Simulation summary

[HSE06 hybrid DFT] SrCuSb (space group P6₃/mmc), (112̄0) surface, thickness t = 6.7 Å: theoretical minimum direct band gap = 0.984 eV
[HSE06 hybrid DFT] Cu5Al4 (space group I4/mmm), (110) surface, 16.7 Å film: work function Φ = 4.46 eV
[r2SCAN meta-GGA] Nb₂IrAl₃ (space group P6₃/mmc), (101̄0) surface, thickness t = 13.4 Å: mean nearest-neighbor separation = 2.610 Å, film thickness t from the outermost nuclear positions = 12.11 Å, min. internuclear distance = 2.463 Å
[HSE12] La₂CoPd₃Ge₄ (space group P4mm), Sr dopant on a La site (SrLa) (18-fold site), substitution level 1/8: DOS within ~0.4 eV of E_F = 0.427 states/eV per atom
[r²SCAN+SOC] Ba₂Au₂Sn (space group Immm), (010) surface, thickness t = 6.4 Å: IP = 2.99 eV
[HSE06 hybrid DFT] SrMgAl₃ (space group I4̄m2), neutral Mg-on-Al antisite (MgAl) (4-fold site), supercell of 45 atoms: DOS within ~0.4 eV of E_F = 0.257 states/eV per atom
[DFT-LDA] Y₂Ni₂Te (space group P6̄m2), (112̄0) surface, thickness t = 4.0 Å: work function Φ = 4.06 eV
[GGA-PBEsol] CdSnPAs (space group I2₁2₁2₁), Si dopant on an As site (SiAs), substitution level 1/10 (remark: doubtful: it relaxed to a cell whose proportions differ from the given one's by over 8%): substitution energy E_sub = 1.24 eV
[HSE06 hybrid DFT] ZrSnS₄, neutral Sn-on-Zr antisite (SnZr) in a sheet, supercell of 36 atoms: CBM depth below vacuum = 5.33 eV
[r²SCAN+rVV10] Cr₄BiSe₈ (space group R3̄m), neutral vacancy on the Se sublattice (VSe) (site 1 of 2), supercell of 26 atoms: DOS within ~0.4 eV of E_F = 0.257 states/eV per atom, spin polarization around the Fermi energy = 88.15 %, total magnetic moment per cell = 24.05 μ_B, largest local spin magnetic moment μ_spin = 3.216 μ_B
[r2SCAN meta-GGA] Zr8C3N4O (space group R-3m): DOS within ~0.4 eV of E_F = 0.260 states/eV per atom
[r2SCAN meta-GGA] Co₃TlInO₈ (space group Cm): cell volume per atom = 10.7 Å³/atom
[r²SCAN+rVV10] RuCo2Ag (space group P3m1), (11-20) surface, 3.9 Å film (remark: doubtful: it includes the strain energy of another functional's geometry): surface formation energy = 2.22 J/m2
[r2SCAN meta-GGA] Mg₃CdZn₂O₆ (space group C222), neutral interstitial Mg (Mgᵢ), supercell of 24 atoms: maximum host-atom displacement = 1.339 Å
[r2SCAN meta-GGA] IrO₂ (space group Pa3̄), Br dopant on an O site (BrO), substitution level 1/16: DOS within ~0.4 eV of E_F = 0.626 states/eV per atom
[MACE-MPA-0+D3(BJ) (machine-learned potential)] NbVI₆ (space group P3̄1m), neutral interstitial Cu (Cuᵢ), relative to the pure elements, supercell of 24 atoms: formation enthalpy = 1.05 eV